Within optB88-vdW//rev-vdW-DF2, CH3CHCHC(CH3)O adsorbed on Al/Cu-terminated η2-CuAl(001) (axes b < c < a) (remark: the same calculation in rev-vdW-DF2 missed its lab check) is found to have an adsorption energy (negative values indicate binding) of -2.98 eV and an E_form (ref. CH4(g), H2O(g), H2(g)) of 2.33 eV.
a shorted capacitor of tetragonal (P4mm) BaTiO3 (001) between Pt(001) electrodes (17 cation planes thick, ending in BaO, fcc Pt strained to fit the film, abrupt single-domain model, with Sr in place of all the outermost cations at its top interface) was studied in r2SCAN+rVV10 (remark: not checked against measurements), where its shift in the average of the top and bottom electron barriers on switching the polarization from down to up equals -0.40 eV, its energy asymmetry between the polar states, E(P_up) − E(P_down) equals 0.41 J/m² and its voltage on the top electrode that equalizes the depths of the two ferroelectric wells, to first order equals -0.58 V.
Within DD-r2SCAN, a native Al interstitial (Al_{i}) in wurtzite AlN (net spin 0 μB at charge +1 and 1 μB at charge 0) (remark: such values missed their lab check) is found to have a Franck–Condon shift d_FC in charge state +1, from the geometry of charge state 0 of 1.06 eV, a S_HR in charge state +1, from the geometry of charge state 0 of 27, an accepting-mode phonon energy ħΩ for charge state +1, along the +1/0 configuration coordinate of 34 meV, a Franck–Condon shift d_FC in charge state 0, from the geometry of charge state +1 of 1.03 eV, a S_HR in charge state 0, from the geometry of charge state +1 of 23 and an accepting-mode phonon energy ħΩ for charge state 0, along the +1/0 configuration coordinate of 39 meV.
Within HSE06 hybrid DFT, an interstitial Co atom (Co_{i}) in sapphire (Al2O3) (charge +1, 2 unpaired electrons) is found to have an on-site IFC of Co (softest axis) of 17.1 eV/Å², an on-site force constant of Co along the intermediate principal axis of 17.1 eV/Å² and a largest eigenvalue of the on-site force-constant matrix of Co of 25.1 eV/Å².
A Li atom occupying a Pd lattice site (Li_{Pd}) in Pd2Si (P-62m) (the lowest of the inequivalent sites) was studied in RPBE on r2SCAN geometries (remark: not checked against measurements), where its defect formation energy of dissolved Li, chemical potentials fixed by bulk Li and bulk Pd equals -0.07 eV.
Within HSE06 hybrid DFT, Mg on In's site next to a vacancy of In in bixbyite In2O3 (Ia-3) (in its lowest form at each charge) (remark: the supercell may bias an open shell's anisotropy; not checked against measurements) is found to have a hydrostatic strain-induced shift in formation energy for charge state q = 0 at ΔV/V = -1.5% of 1 meV, a hydrostatic strain-induced shift in formation energy for charge state q = 0 at ΔV/V = +1.5% of -26 meV, a change in defect formation energy at -2% biaxial strain in the (001) plane, most favorable orientation, charge state 0 of -158 meV, a change in defect formation energy at +2% biaxial strain in the (001) plane, most favorable orientation, charge state 0 of -147 meV, a formation enthalpy change of the defect in charge state 0 with uniaxial loading along [110] to -1% strain, preferred orientation of -28 meV and a formation enthalpy change of the defect in charge state 0 with uniaxial loading along [110] to +1% strain, preferred orientation of -55 meV.
The removal of one surface atom as H2O(g) on fluorinated anatase TiO2(001) with 4.7 terminal F per nm², after adsorption of 6.2 HF per nm² (1.28 nm² cell) was studied in rev-vdW-DF2//r2SCAN+rVV10 (remark: not checked against measurements; a rebuilt layer, which a real surface needn't reach; an upper bound), where its E_rem, lowest value among the sites found, any ligands sourced from the surface equals 0.89 eV.
Within r2SCAN+rVV10, the etch step (*GeH)(*Si)2Si(OH) + HF(g) + H2O(g) → (*GeH)(*Si)2SiF + H2O(g) + H2O(g) (HF replacing OH, with H2O as the proton's relay) on Si0.5Ge0.5(100) with each Si–Ge dimer capped by OH at Si and H at Ge, alternating sides along the row (at the Si that starts bonded to O at 1.66, Si at 2.35, Si at 2.36 and Ge at 2.47 Å, whose 1.66 Å bond breaks, 1.22 nm² cell) (remark: one random arrangement of the alloy) is found to have a ΔE_ZPE (coadsorption of both molecules, before reaction) of 0.19 eV and a ZPE correction to the reaction energy (separated reactants → separated products) of 0.03 eV.